[hybrid DFT (HSE06)] tetragonal strontium titanate, v_Sr, charge -1, spin 1/2, about C1 symmetry, nucleus: Sr with 12 O at 2.55 to 3.03 Å, 3.03 Å from the atom with the most spin (remark: this charge is never the stable one; some of the distortion may be the host's own): ⁸⁷Sr quadrupolar coupling constant CQ = 4.49 MHz, asymmetry parameter of the electric-field-gradient (EFG) tensor = 0.21, ∫(ρ↑ − ρ↓) dV over the atom's Voronoi cell = -0.002 electrons, Ns↑ − Ns↓ in the atom's PAW sphere = -0.002 electrons, Nd↑ − Nd↓ in the atom's PAW sphere = -0.002 electrons